compound  symmetry  method  volume [Å^3/atom]
KSrP  Pnma  DFT-r2SCAN  31.9
Sc3ZnTl2  P4/mmm  DFT-r2SCAN  21.4